Calculated properties

Calculations on BiO4Ta in Pnc2, #30 with r²SCAN yield a unit-cell edge length a of 5.435 angstrom, a b of 5.299 angstrom and a unit-cell parameter c of 5.717 angstrom.
Calculations on AlCu3Ni in Cm, #8 with PET-OMat-S (machine-learned potential) yield a cell volume per atom of 12 Å^3/atom.